Within r2SCAN+rVV10 with independent particles and HSE06's gap, where absorption reaches 1 per μm, PtSrS [Pnma] (gap: HSE06, wavelength: 589, thickness: 500) (remark: by direct transitions alone, 0.06 eV above the indirect gap) is found to have a photon energy at which absorption reaches 1 per μm of 1.24 eV.
InZn2Ge2As5 [C222_1] was studied in r2SCAN+rVV10 with independent particles and HSE06's gap, where absorption reaches 1 per μm, where its photon energy at which absorption reaches 1 per μm equals 0.98 eV.
Within r2SCAN+rVV10 with independent particles and r2SCAN+rVV10's gap, where absorption reaches 1 per μm, Sn2CdMgP4 [I-4] is found to have a photon energy at which absorption reaches 1 per μm of 1.45 eV.
Ge6SiAs4 [Cm] was studied in r2SCAN+rVV10 with independent particles and HSE06's gap, where absorption reaches 1 per μm (remark: by direct transitions alone, 0.59 eV above the indirect gap), where its photon energy at which absorption reaches 1 per μm equals 1.35 eV.
Ag3TeS3I [R3m] was studied in r2SCAN+rVV10 with independent particles and HSE06's gap, where absorption reaches 1 per μm (remark: by direct transitions alone, 0.23 eV above the indirect gap), where its photon energy at which absorption reaches 1 per μm equals 2.09 eV.
ScOCl [Pmmn] was studied in r2SCAN+rVV10 with independent particles and HSE06's gap, where absorption reaches 1 per μm, where its photon energy at which absorption reaches 1 per μm equals 6.08 eV.
RaBeCl4 [I41/a] (gap: HSE06, wavelength: 589, thickness: 500) was studied in r2SCAN+rVV10 with independent particles and HSE06's gap, where absorption reaches 1 per μm (remark: by direct transitions alone, 0.14 eV above the indirect gap), where its photon energy at which absorption reaches 1 per μm equals 6.98 eV.
Within r2SCAN+rVV10 with independent particles and HSE06's gap, where absorption reaches 1 per μm, AlSb (remark: by direct transitions alone, 0.61 eV above the indirect gap) is found to have a photon energy at which absorption reaches 1 per μm of 2.37 eV.
Within r2SCAN with independent particles and G0W0's gap, where absorption reaches 1 per μm, Ge2TeSe [R3m] (remark: by direct transitions alone, 0.17 eV above the indirect gap) is found to have a photon energy at which absorption reaches 1 per μm of 0.95 eV.
Within r2SCAN+rVV10 with independent particles and HSE06's gap, where absorption reaches 1 per μm, AlScCO [R-3m] (remark: by direct transitions alone, 1.73 eV above the indirect gap) is found to have a photon energy at which absorption reaches 1 per μm of 2.91 eV.
Within r2SCAN with independent particles and HSE06's gap, where absorption reaches 1 per μm, Cu3NaS2 [Fd-3m] (remark: 0.44 eV above the gap) is found to have a photon energy at which absorption reaches 1 per μm of 2.84 eV.
Within r2SCAN with independent particles and r2SCAN's gap, where absorption reaches 1 per μm, KGeSiH [P3m1] (remark: by direct transitions alone, 0.14 eV above the indirect gap) is found to have a photon energy at which absorption reaches 1 per μm of 1.42 eV.
AuRbS [Cmcm] (gap: HSE06, wavelength: 589, thickness: 500) was studied in r2SCAN+rVV10 with independent particles and HSE06's gap, where absorption reaches 1 per μm (remark: by direct transitions alone, 0.55 eV above the indirect gap), where its photon energy at which absorption reaches 1 per μm equals 3.42 eV.
GaInPdTe4 [I-4] (gap: own, wavelength: 589, thickness: 500) was studied in r2SCAN+rVV10 with independent particles and r2SCAN+rVV10's gap, where absorption reaches 1 per μm (remark: by direct transitions alone, 0.27 eV above the indirect gap), where its photon energy at which absorption reaches 1 per μm equals 1.37 eV.
Within r2SCAN+rVV10 with independent particles and r2SCAN+rVV10's gap, where absorption reaches 1 per μm, β-InSe is found to have a photon energy at which absorption reaches 1 per μm of 1.06 eV.
NaB2AsO6 [R-3] (gap: HSE06, wavelength: 589, thickness: 500) was studied in r2SCAN with independent particles and HSE06's gap, where absorption reaches 1 per μm (remark: by direct transitions alone, 0.19 eV above the indirect gap), where its photon energy at which absorption reaches 1 per μm equals 6.03 eV.
YNaSe2 [R-3m] was studied in r2SCAN+rVV10 with independent particles and HSE06's gap, where absorption reaches 1 per μm (remark: by direct transitions alone, 1.05 eV above the indirect gap), where its photon energy at which absorption reaches 1 per μm equals 3.74 eV.
Within r2SCAN with independent particles and HSE06's gap, where absorption reaches 1 per μm, MoMgBa2N4 [P3_121] (remark: by direct transitions alone, 0.30 eV above the indirect gap) is found to have a photon energy at which absorption reaches 1 per μm of 3.62 eV.
GaSe [C2/m] was studied in r2SCAN+rVV10 with independent particles and HSE06's gap, where absorption reaches 1 per μm, where its photon energy at which absorption reaches 1 per μm equals 2.34 eV.
Si2P4O3F2 [P-1] was studied in r2SCAN+rVV10 with independent particles and HSE06's gap, where absorption reaches 1 per μm (remark: by direct transitions alone, 0.04 eV above the indirect gap), where its photon energy at which absorption reaches 1 per μm equals 1.44 eV.
SbSeBr [P3m1] was studied in r2SCAN+rVV10 with independent particles and r2SCAN+rVV10's gap, where absorption reaches 1 per μm (remark: by direct transitions alone, 0.11 eV above the indirect gap), where its photon energy at which absorption reaches 1 per μm equals 1.19 eV.
Y2O4 [C2/m] (gap: HSE06, wavelength: 589, thickness: 500) was studied in r2SCAN+rVV10 with independent particles and HSE06's gap, where absorption reaches 1 per μm (remark: by direct transitions alone, 0.25 eV above the indirect gap), where its photon energy at which absorption reaches 1 per μm equals 5.99 eV.
Within r2SCAN+rVV10 with independent particles and HSE06's gap, where absorption reaches 1 per μm, GaInHgSe2 [Pmn2_1] is found to have a photon energy at which absorption reaches 1 per μm of 1.82 eV.
Within r2SCAN+rVV10 with independent particles and G0W0's gap, where absorption reaches 1 per μm, BaLiSb [P6_3/mmc] (remark: by direct transitions alone, 0.22 eV above the indirect gap) is found to have a photon energy at which absorption reaches 1 per μm of 1.86 eV.
Within r2SCAN+rVV10 with independent particles and HSE06's gap, where absorption reaches 1 per μm, Ti2Ca3ON4 [Immm] is found to have a photon energy at which absorption reaches 1 per μm of 1.96 eV.
mixed-valence perovskite AuCsCl3 (gap: own, wavelength: 589, thickness: 30) was studied in r2SCAN with independent particles and r2SCAN's gap, where absorption reaches 1 per μm (remark: by direct transitions alone, 0.03 eV above the indirect gap), where its photon energy at which absorption reaches 1 per μm equals 0.82 eV.
K2S5 [P212121] was studied in r2SCAN+rVV10 with independent particles and HSE06's gap, where absorption reaches 1 per μm (remark: by direct transitions alone, 0.13 eV above the indirect gap), where its photon energy at which absorption reaches 1 per μm equals 2.81 eV.
TiSrCl6 [P-1] was studied in r2SCAN+rVV10 with independent particles and HSE06's gap, where absorption reaches 1 per μm (remark: by direct transitions alone, 0.02 eV above the indirect gap), where its photon energy at which absorption reaches 1 per μm equals 3.57 eV.
Within r2SCAN+rVV10 with independent particles and HSE06's gap, where absorption reaches 1 per μm, InRbSi2S6 [I4/mcm] (gap: HSE06, wavelength: 589, thickness: 500) (remark: 0.50 eV above the gap) is found to have a photon energy at which absorption reaches 1 per μm of 4.53 eV.
As2Se3 [R-3m] was studied in r2SCAN+rVV10 with independent particles and HSE06's gap, where absorption reaches 1 per μm, where its photon energy at which absorption reaches 1 per μm equals 0.98 eV.
ScSBr [Cmcm] was studied in r2SCAN with independent particles and HSE06's gap, where absorption reaches 1 per μm (remark: by direct transitions alone, 0.17 eV above the indirect gap), where its photon energy at which absorption reaches 1 per μm equals 3.39 eV.
Rb2PtCl4F2 [I4/mmm] was studied in r2SCAN+rVV10 with independent particles and HSE06's gap, where absorption reaches 1 per μm (remark: 0.81 eV above the gap), where its photon energy at which absorption reaches 1 per μm equals 4.03 eV.